Calculated properties

Q: What does DFT (r2SCAN) give for monoclinic Sc4AsPTe2 in P2/m, #10?
A: The mean Bader basin volume V_Bader of Sc is 11.6 Å^3, the mean Bader basin volume V_Bader of As is 30.8 Å^3, the mean Bader basin volume V_Bader of P is 29.3 Å^3 and the mean Bader basin volume V_Bader of Te is 36.5 Å^3.

Task: estimate the DFT (r2SCAN) result for orthorhombic intermetallic PtZn5 in Cmmm, #65.
Answer: mean Bader basin volume V_Bader of Pt 20.2 Å^3 and mean Bader basin volume V_Bader of Zn 12.7 Å^3

Q: What does r2SCAN+U give for monoclinic sodium dineptunate in C2/m, #12?
A: The mean Bader basin volume V_Bader of Na is 8.8 Å^3, the mean Bader basin volume V_Bader of Np is 14.3 Å^3 and the mean Bader basin volume V_Bader of O is 15.7 Å^3.

Q: What does r2SCAN+rVV10 give for triclinic C11H12ClF3N2O2RuS in P-1, #2?
A: The mean Bader basin volume V_Bader of Cl is 31.4 Å^3 and the mean Bader basin volume V_Bader of F is 15.2 Å^3.

Q: What does DFT (r2SCAN) give for hexagonal intermetallic CrMnPt6 in P-6m2, #187?
A: The mean Bader basin volume V_Bader of Cr is 9.5 Å^3, the mean Bader basin volume V_Bader of Mn is 9.6 Å^3 and the mean Bader basin volume V_Bader of Pt is 16.8 Å^3.

Q: What does DFT (r2SCAN) give for tetragonal lanthanum magnesium silicide LaMg6Si2 in P4/mmm, #123?
A: The mean Bader basin volume V_Bader of La is 24.4 Å^3, the mean Bader basin volume V_Bader of Mg is 16.6 Å^3 and the mean Bader basin volume V_Bader of Si is 36.9 Å^3.

Q: What does r2SCAN+U give for monoclinic EuV(PO4)2 in C2/m, #12?
A: The mean Bader basin volume V_Bader of Eu is 16.9 Å^3, the mean Bader basin volume V_Bader of V is 7.4 Å^3, the mean Bader basin volume V_Bader of P is 2.8 Å^3 and the mean Bader basin volume V_Bader of O is 14.6 Å^3.

Q: What does r2SCAN+rVV10 give for monoclinic thallium chromium sulfide Tl3CrS3 in P21/m, #11?
A: The mean Bader basin volume V_Bader of Tl is 28.9 Å^3, the mean Bader basin volume V_Bader of Cr is 10.1 Å^3 and the mean Bader basin volume V_Bader of S is 23.5 Å^3.

Task: estimate the DFT (r2SCAN) result for orthorhombic magnesium gallium antimonide Mg14GaSb in Amm2, #38.
Answer: mean Bader basin volume V_Bader of Mg 15.6 Å^3, mean Bader basin volume V_Bader of Ga 37.4 Å^3 and mean Bader basin volume V_Bader of Sb 46.7 Å^3

Task: estimate the DFT (r2SCAN) result for orthorhombic radium lanthanum hydride RaLa2H8 in Immm, #71.
Answer: mean Bader basin volume V_Bader of Ra 27.8 Å^3, mean Bader basin volume V_Bader of La 21.0 Å^3 and mean Bader basin volume V_Bader of H 9.9 Å^3

Q: What does r2SCAN+U give for trigonal Sr3NiGe2O8 in P-3m1, #164?
A: The mean Bader basin volume V_Bader of Sr is 16.6 Å^3, the mean Bader basin volume V_Bader of Ni is 8.6 Å^3, the mean Bader basin volume V_Bader of Ge is 7.5 Å^3 and the mean Bader basin volume V_Bader of O is 14.4 Å^3.

Task: estimate the DFT (r2SCAN) result for La2Pt2In in P4/mbm.
Answer: mean Bader basin volume V_Bader of La 21.2 Å^3, mean Bader basin volume V_Bader of Pt 27.0 Å^3 and mean Bader basin volume V_Bader of In 27.5 Å^3

Task: estimate the DFT (r2SCAN) result for Ba3Bi2InO9 in P-3m1.
Answer: mean Bader basin volume V_Bader of Ba 23.5 Å^3, mean Bader basin volume V_Bader of Bi 12.9 Å^3, mean Bader basin volume V_Bader of In 11.1 Å^3 and mean Bader basin volume V_Bader of O 14.2 Å^3

Q: What does r2SCAN+rVV10 give for C4H12N2S2Zn in C2/c?
A: The mean Bader basin volume V_Bader of N is 13.6 Å^3, the mean Bader basin volume V_Bader of H is 5.7 Å^3, the mean Bader basin volume V_Bader of Zn is 13.5 Å^3, the mean Bader basin volume V_Bader of C is 8.4 Å^3 and the mean Bader basin volume V_Bader of S is 30.5 Å^3.

Task: estimate the r2SCAN+rVV10 result for monoclinic cesium silver mercury bromide Cs2AgHg2Br8 in C2/m, #12.
Answer: mean Bader basin volume V_Bader of Cs 35.7 Å^3, mean Bader basin volume V_Bader of Ag 20.2 Å^3, mean Bader basin volume V_Bader of Hg 24.9 Å^3 and mean Bader basin volume V_Bader of Br 36.4 Å^3

Task: estimate the r2SCAN+rVV10 result for trigonal intermetallic Cs3KNa2Bi2 in P3m1, #156.
Answer: mean Bader basin volume V_Bader of Cs 44.7 Å^3, mean Bader basin volume V_Bader of K 27.5 Å^3, mean Bader basin volume V_Bader of Na 15.0 Å^3 and mean Bader basin volume V_Bader of Bi 80.2 Å^3

Q: What does DFT (r2SCAN) give for orthorhombic intermetallic Ti2MoAl3 in Cmmm, #65?
A: The mean Bader basin volume V_Bader of Ti is 11.7 Å^3, the mean Bader basin volume V_Bader of Mo is 22.7 Å^3 and the mean Bader basin volume V_Bader of Al is 15.8 Å^3.

Task: estimate the DFT (r2SCAN) result for tetragonal silver bismuth fluoride Ag4BiF10 in I4/m, #87.
Answer: mean Bader basin volume V_Bader of Ag 15.8 Å^3, mean Bader basin volume V_Bader of Bi 15.9 Å^3 and mean Bader basin volume V_Bader of F 12.8 Å^3

Q: What does DFT (r2SCAN) give for CaPd8Pt4 in I4/mmm?
A: The mean Bader basin volume V_Bader of Ca is 13.3 Å^3, the mean Bader basin volume V_Bader of Pd is 16.5 Å^3 and the mean Bader basin volume V_Bader of Pt is 17.4 Å^3.

Q: What does r2SCAN+rVV10 give for orthorhombic C18H16N2O2 in Pnc2, #30?
A: The mean Bader basin volume V_Bader of C is 9.1 Å^3, the mean Bader basin volume V_Bader of H is 6.5 Å^3, the mean Bader basin volume V_Bader of O is 18.5 Å^3 and the mean Bader basin volume V_Bader of N is 11.5 Å^3.

Q: What does DFT (r2SCAN) give for orthorhombic intermetallic Y6Ag2Al in Immm, #71?
A: The mean Bader basin volume V_Bader of Y is 23.0 Å^3, the mean Bader basin volume V_Bader of Ag is 33.3 Å^3 and the mean Bader basin volume V_Bader of Al is 43.5 Å^3.

Q: What does DFT (r2SCAN) give for trigonal hafnium zirconium arsenide HfZr3As4 in P3m1, #156?
A: The mean Bader basin volume V_Bader of Hf is 14.2 Å^3, the mean Bader basin volume V_Bader of Zr is 14.5 Å^3 and the mean Bader basin volume V_Bader of As is 26.2 Å^3.

Q: What does DFT (r2SCAN) give for monoclinic intermetallic Sc2HfZr6 in C2/m, #12?
A: The mean Bader basin volume V_Bader of Sc is 14.1 Å^3, the mean Bader basin volume V_Bader of Hf is 28.4 Å^3 and the mean Bader basin volume V_Bader of Zr is 25.7 Å^3.

Task: estimate the r2SCAN+rVV10 result for RbK2PaS4 in P2/m.
Answer: mean Bader basin volume V_Bader of Rb 26.5 Å^3, mean Bader basin volume V_Bader of K 22.7 Å^3, mean Bader basin volume V_Bader of Pa 19.5 Å^3 and mean Bader basin volume V_Bader of S 35.8 Å^3